DFT results

* tetragonal KNa₄CuO₂Se (No. 123), under uniaxial strain of +3% in the [001] direction: r2SCAN+rVV10 strain energy E_s 4.680 meV atom⁻¹, applied uniaxial stress (σ > 0 for tension) 2.332 GPa
* YGaCO (R-3m), -3% uniaxial strain along [1-100]: r²SCAN strain energy E_s 10.85 meV atom⁻¹, applied uniaxial stress (σ > 0 for tension) -8.545 GPa
* In3AlAs2Sb2 (Pmm2), +2% uniaxial strain along [010]: DFT-LDA strain energy E_s 2.543 meV atom⁻¹, applied uniaxial stress (σ > 0 for tension) 1.396 GPa
* vacancy-ordered double perovskite rubidium hexachlorostannate (No. 225), under uniaxial strain of -1% in the [001] direction: r²SCAN strain energy E_s 0.136 meV atom⁻¹, applied uniaxial stress (σ > 0 for tension) -0.152 GPa
* monoclinic Mo₂SSe₂Te (No. 6), (001) plane strained biaxially by -2%: rVV10 strain energy E_s 10.51 meV atom⁻¹, average in-plane stress (tensile positive) -3.938 GPa
* β-lead dioxide, (110) plane strained biaxially by +1.5%: GGA-PBEsol strain energy E_s 6.853 meV atom⁻¹, average in-plane stress (tensile positive) 4.975 GPa
* tetragonal ordered Mg₀.₅Zn₀.₅O (No. 123), under uniaxial strain of +1.5% in the [110] direction: BEEF-vdW strain energy E_s 0.971 meV atom⁻¹, applied uniaxial stress (σ > 0 for tension) 2.225 GPa
* Cd2Zn2S3Te (R3m), -1% biaxial strain in the (0001) plane: MACE-MPA-0 (machine-learned potential) strain energy E_s 1.243 meV atom⁻¹, average in-plane stress (tensile positive) -0.797 GPa
* In2Ga2AsP2Sb (P2), -2% biaxial strain in the (100) plane: GGA-PBEsol strain energy E_s 5.913 meV atom⁻¹, average in-plane stress (tensile positive) -1.925 GPa
* zinc-blende beryllium telluride, under uniaxial strain of +0.5% in the [001] direction: vdW-DF3-opt2 strain energy E_s 0.038 meV atom⁻¹, applied uniaxial stress (σ > 0 for tension) 0.395 GPa
* orthorhombic ordered Si₀.₅Ge₀.₅ (No. 44), (001) plane strained biaxially by -1.6%: PET-OMat-S (machine-learned potential) strain energy E_s 5.074 meV atom⁻¹, average in-plane stress (tensile positive) -2.213 GPa
* trigonal MgSc₂GeO₆ (No. 164), (0001) plane strained biaxially by -0.8%: SevenNet-l3i5 (machine-learned potential) strain energy E_s 1.132 meV atom⁻¹, average in-plane stress (tensile positive) -1.802 GPa
* MnFeInGa (Pmmm), -3% biaxial strain in the (010) plane, other dimensions held: SevenNet-l3i5 (machine-learned potential) (remark: doubtful: it relaxed to a cell whose proportions differ from the given one's by over 8%) strain energy E_s 15.02 meV atom⁻¹, average in-plane stress (tensile positive) -5.816 GPa
* trigonal ordered Zn₀.₅Hg₀.₅Te (No. 156), (11-20) plane strained biaxially by -1.5%: Stillinger-Weber (force field) strain energy E_s 3.299 meV atom⁻¹, average in-plane stress (tensile positive) -1.144 GPa
* B5P3AsSb (R3m), +3.6% shear strain between [1-100] and [0001]: PET-OMat-S (machine-learned potential) strain energy E_s 5.901 meV atom⁻¹, shear component of the stress tensor 3.732 GPa
* rhombohedral EuOH (No. 166), (0001) plane strained biaxially by -3%: PET-OMat-S (machine-learned potential) strain energy E_s 16.42 meV atom⁻¹, average in-plane stress (tensile positive) -6.628 GPa
* rhombohedral ordered Si₀.₅Sn₀.₅ (No. 166), under uniaxial strain of +1% in the [0001] direction: GFN1-xTB (tight binding) strain energy E_s 0.758 meV atom⁻¹, applied uniaxial stress (σ > 0 for tension) 0.841 GPa
* monoclinic ZnGaAlS₂O₂ (No. 5), (001) plane strained biaxially by -2%: r²SCAN strain energy E_s 7.467 meV atom⁻¹, average in-plane stress (tensile positive) -3.728 GPa
* rhombohedral In₃GaS₃Se₃ (No. 146), under biaxial strain of -3% in the (0001) plane, other dimensions fixed: DFT-LDA strain energy E_s 26.66 meV atom⁻¹, average in-plane stress (tensile positive) -6.848 GPa
* monoclinic CsRbMg₃SiAs₄ (No. 3), [010], [100] shear strain component = +4.5%: GGA-PBEsol strain energy E_s 4.347 meV atom⁻¹, shear component of the stress tensor 1.145 GPa
* hexagonal Ti₂CSi (No. 194), (0001) plane strained biaxially by +1.5%: optB86b-vdW strain energy E_s 5.567 meV atom⁻¹, average in-plane stress (tensile positive) 4.598 GPa
* tetragonal Ag₂ScBO₄ (No. 82), [100], [001] shear strain component = +3.6%: GGA-PBEsol strain energy E_s 0.406 meV atom⁻¹, shear component of the stress tensor 0.448 GPa
* MgTe (F-43m), +4.5% shear strain between [001] and [110]: PET-OMat-S (machine-learned potential) strain energy E_s 3.199 meV atom⁻¹, shear component of the stress tensor 0.716 GPa
* monoclinic Ga₂SeTe₂ (No. 9), (010) plane strained biaxially by -0.5%: MACE-MPA-0 (machine-learned potential) strain energy E_s 0.244 meV atom⁻¹, average in-plane stress (tensile positive) -0.255 GPa